DFT results

Mo(110) (clean surface), reaction PhPO3H2 → C6H6O3P* + H* (by C-H scission; PhPO3H2 = phenylphosphonic acid), 1.12 nm² periodic slab, gas held at 10 Pa by transition-state theory on r2SCAN+rVV10 (remark: this method missed its lab check on sticking probabilities; assumes that the H is carried off; with estimated vibrations) => log10 of the site-normalized net reaction rate in s⁻¹ at 150 °C, with competing channels neglected 3.3, log10 of the site-normalized net reaction rate in s⁻¹ at 250 °C, with competing channels neglected 4.2, log10 of the site-normalized net reaction rate in s⁻¹ at 350 °C, with competing channels neglected 4.2, log10 of the site-normalized net reaction rate in s⁻¹ at 450 °C, with competing channels neglected 4.2
gaseous Zr(OiPr)3, name: triisopropoxozirconium by ωB97M-V without VV10//ωB97X-D3(BJ) (remark: not checked against measurements) => α_iso (static, electronic) 27.1 Å3
Ru_i in amorphous Y2Si2O7, energetically preferred site of each cell, arithmetic mean over cells by r2SCAN+rVV10 on r2SCAN geometries (remark: not checked against measurements; a learned potential made the glass) => (3+/4+) defect level above the top of the valence band 0.74 eV, (2+/3+) defect level above the top of the valence band 1.45 eV, (+/2+) defect level above the top of the valence band 2.50 eV, (0/+) defect level above the top of the valence band 2.99 eV, (−/0) defect level above the top of the valence band 3.19 eV
Al-substituted rutile TiO2 with interstitial lithium (16-f.u. supercell, 1 Al_Ti, 1 Li_i), stress-free monoclinic cell (Cm), most stable ordering examined, axes of the rutile prototype with a ≤ b, constant-strain values for one domain at 0 K by DFT (PBEsol) (remark: the same calculation in r2SCAN+rVV10 missed its lab check; the rutile cell can't hold a distortion that may lower it; undoped rutile TiO2 comes out much too soft) => mean static relative permittivity 121, static dielectric tensor component ε_aa 89.5, static ε_r along b 95.1, static dielectric constant along c 180
amorphous InGaZnO4 of low density (5.24 g/cm³), In atom (bonded to 6 O; 3.61 Å from the defect) at interstitial H (charge -1; as a hydroxyl; nearest metals Ga at 2.3 Å, Zn at 2.6 Å, Ga at 2.7 Å, Ga at 3.0 Å and In at 3.6 Å) by r2SCAN meta-GGA (remark: such values missed their lab check, which had only other elements; a learned potential made the glass; metals trap two of the electrons, and in HSE06 such forms are almost never as stable as charge +1) => C_Q (e²qQ/h) of ¹¹⁵In -188 MHz, EFG tensor asymmetry 0.34
gaseous dichlorobis(cyclopentadienyl)hafnium (HfCp2Cl2), C atom (bonded to H, 2 C and Hf; one of 10 alike), free gas-phase molecule by r2SCAN ΔSCF on r2SCAN+rVV10 geometries (remark: its lab check passed, but lacked some of these elements) => vacuum-referenced C 1s core-level binding energy calibrated against one experimental peak 290.55 eV, ΔBE(C 1s) vs. gas-phase CH4 (reference C bonded to 4 H) -0.30 eV, initial-state contribution to the C 1s core-level shift relative to C bonded to 4 H in gas-phase CH4 1.33 eV, final-state term of ΔBE(C 1s) vs. gas-phase CH4 (reference C bonded to 4 H) -1.63 eV
amorphous 4:2:3 indium-gallium-zinc oxide, O atom (bonded to 2 In and 1 Ga; 2.76 Å from the defect) at an O vacancy holding one H (charge -1; as H on metal; the missing O was bonded to 2 In and 1 Ga; nearest metals In at 1.9 Å, In at 2.1 Å, Ga at 2.9 Å, In at 3.1 Å and Ga at 3.2 Å) by LAK on r2SCAN geometries (remark: such values missed their lab check; a learned potential made the glass; it may ionize in a larger cell; metals trap two of the electrons, and in HSE06 such forms are almost never as stable as charge +1; includes a lasting rearrangement of the glass) => C_Q(¹⁷O) 4.17 MHz
clean Pt(111) slab, etch step HBr(g) → Br (on 3 Pt) + H (on 1 Pt) (HBr breaking its H-Br bond), cell area 1.07 nm² by RPBE//r2SCAN+rVV10 (remark: not checked against measurements; its electronic state is in doubt) => reaction energy ΔE_r from the isolated reactants to the product -0.68 eV
clean InAs(001)-c(4×4)β surface, reaction 2 As (top layer) → As2(g) + a dimer vacancy (desorption of a group V dimer) at the two atoms of one dimer (bare As and bare As), for the centre dimer of a block in a cell of 1.48 nm² by RPBE//r2SCAN+rVV10 (remark: not checked against measurements; for the first to leave a perfect terrace) => ΔE_rxn (separated products) 2.88 eV
gas-phase ion-pair formation e⁻ + RhCp(NH3) → Rh(NH3)⁺ + Cp⁻ + e⁻ by B2GP-PLYP-D3(BJ)//ωB97X-D3(BJ) (remark: not checked against measurements) => 0 K thermochemical threshold energy 7.66 eV
O vacancy near the interface of amorphous HfO2 on single-layer WSe2, 3-coordinated site (all Hf) in amorphous HfO2, 2.0 Å away from interface 2 by HISS (remark: one site in one model; the defect moves or rebonds away from this site; a lower structure may be missing; the same calculation in HSE06 missed its lab check) => E_t − E_V (+2/0, ML WSe2) 0.80 eV
α-cristobalite SiO2(101) with 4.9 single silanols per nm², etch step (*O)2SiF2 + HCl(g) → (*O)SiClF2 + *OH (HCl breaking the Si-O back bond; once the site has reacted with 1 HF), 1.63 nm² cell by r2SCAN+rVV10 (remark: not checked against measurements) => adsorption energy before reaction (negative if bound) -0.50 eV, reaction energy ΔE_r from the isolated reactants to the product 0.17 eV, ΔE (separated reactants → product, best site) 0.03 eV
hydroxylated rutile SnO2(110), with 4.7 terminal OH and 4.7 bridging OH per nm², band of the bend of OH bonded to two Sn (the higher in wavenumber of 2 such; 6 modes per cell), simulation cell of 1.3 nm² by rev-vdW-DF2 (remark: not checked against measurements) => infrared band strength per cell for out-of-plane polarisation 6.8 km/mol
free-standing (100)-cut slab of Pbca TiO2 (brookite) containing 6 layers of metal atoms, indexing cell 9.2 Å × 5.4 Å × 5.1 Å, HF uptake of 1 per 28 Å² per side by r2SCAN+rVV10 (remark: not checked against measurements) => mean Bader charge of the cations in cation layer 1, counted inward from the surface and averaged over the two faces 2.31 e, mean Bader charge of the cations in cation layer 2, counted inward from the surface and averaged over the two faces 2.35 e, mean Bader charge of the cations in cation layer 3, counted inward from the surface and averaged over the two faces 2.35 e
amorphous HfO2 slab with a coverage of 6.7 OH nm⁻², holding the Ru(dmbd)(CO)2 fragment left when Ru(dmbd)(CO)3 loses CO, H2 adsorbed, supercell area of 1.19 nm² by ωB97M-V//r2SCAN+rVV10 (remark: not checked against measurements; one patch of a glass that a learned potential made; the precursor's own reaction is doubtful) => molecular ΔE_ads (negative for binding) -0.09 eV
F in place of O at the head-to-tail 90° domain wall on (101) in tetragonal PbTiO3, charge +1, defect at (0.5, 0.5, 0) of the non-polar parent's cell, one defect per 89 Å² of wall by r2SCAN+rVV10 (remark: not checked against measurements; the periodic cell distorts the wall's potential step; uncorrected for its images' field, which can attract the wall) => binding energy of the defect to the domain wall, positive for attraction 0.224 eV, absolute domain-to-domain energy difference of the defect 0.012 eV
Si(110), with one H on each top Si atom, etch step (*Si)(*SiH)2Si(OH) + H2O(g) + NH3(g) → (*Si)(*SiH)Si(OH)2 + *SiH2 + NH3(g) (H2O breaking the Si-Si chain bond, with NH3 as the proton's relay), 1.25 nm² cell by HSE06-D3(BJ)//r2SCAN+rVV10 with a ωB97M-V cluster correction (remark: r2SCAN+rVV10 missed its lab check on barriers) => E_a (from the adsorbed state) 2.44 eV, transition-state energy minus the sum of the isolated reactant energies 1.60 eV, backward activation energy E_a,b (adsorbed products as reference) 1.99 eV
bare C54-TiSi2(001), O atom (bonded to C and Al, and to Ti of the surface) of intact adsorbed AlMe2(OiPr), coverage 0.64 per nm² by r2SCAN ΔSCF on r2SCAN+rVV10 geometries (remark: not checked against measurements; the thin slab distorts; the surface is metastable, as it has a lower form; a bond of the surface opens) => core-level O 1s binding-energy shift (relative to O bonded to C and Al in gaseous AlMe2(OiPr), after adding the adsorbate-free surface's work function) -1.18 eV, initial-state part of the O 1s shift (relative to O bonded to C and Al in gaseous AlMe2(OiPr), after adding the adsorbate-free surface's work function) 1.30 eV, final-state (screening) part of the O 1s shift (relative to O bonded to C and Al in gaseous AlMe2(OiPr), after adding the adsorbate-free surface's work function) -2.48 eV
amorphous Al2O3 with 7.2×10¹⁴ OH/cm², reaction [CHO2]* + MoO2Cl2 → Cl* + [CHO2]MoO2Cl* at a full inhibitor layer of HCOOH (bound by HCOOH + OH* → CHO2* + H2O; 4.5 per nm²), less one molecule per cell,, supercell area of 1.11 nm² by HSE06-D3(BJ)//r2SCAN+rVV10 (remark: not checked against measurements; one patch of a glass that a learned potential made; other bonds change too; the slab has a lower form) => transition-state level, with the zero of energy at the separated reactants -0.03 eV, activation barrier relative to the adsorbed state 0.93 eV, ΔE, separated reactants → adsorbed products -0.50 eV
gaseous ZrCl3(OPh), name: trichloro(phenoxo)zirconium by binary-encounter-Bethe (BEB) theory on Hartree-Fock orbitals with an ωB97M-V threshold (remark: not checked against measurements; Hartree-Fock's electronic state may differ from DFT's) => σ_ion (total, electron impact, 70 eV) 25.1 Å², σ_ion (total, electron impact, 100 eV) 24.6 Å², σ_ion (total, electron impact, 200 eV) 19.7 Å², σ_ion (total, electron impact, 500 eV) 11.6 Å², σ_ion (total, electron impact, 1000 eV) 7.04 Å²
the Σ67 (337)[1-10] symmetric tilt grain boundary in diamond-cubic Ge by DFT (PBEsol) (remark: not checked against measurements; a lower structure may exist; may depend on the cell's size) => work of separation per unit area 1.53 J m⁻²
scission of SiCl2F2* into SiClF2* and Cl* on the (100) face of the δ phase of Ni2Si terminated by Ni (axes b < a < c) by rev-vdW-DF2 (remark: this method missed its lab check) => reaction barrier measured from the adsorbed reactant 0.27 eV, transition-state level on the energy profile, with the gas-phase reactant as zero -0.48 eV
reactant adduct in the vapor-phase ligand-exchange step MoCl5 + Al(CH3)3 → Mo(CH3)Cl4 + Al(CH3)2Cl, multiplicity = 2 by ωB97X-D3(BJ) => r(Al–Cl) for the bond made in the reaction 2.56 Å, bond order (Mayer) of the Al–Cl bond formed on going from reactants to products 0.28
unsupported 6-cation-layer ZrO2 (100) slab cleaved from the tetragonal P42/nmc phase, orientation given in the axes of a 3.6 × 3.6 × 5.2 Å cell, both faces clean by r2SCAN+rVV10 (remark: this method missed its lab check; the film left that phase as it relaxed, and what it became depends on the search) => Δd_1,2/d_bulk (cation layers counted from the surface, average of both surfaces) -35.9 %, Δd_2,3/d_bulk (cation layers counted from the surface, average of both surfaces) 40.1 %, Δd_3,4/d_bulk (cation layers counted from the surface, average of both surfaces) -29.6 %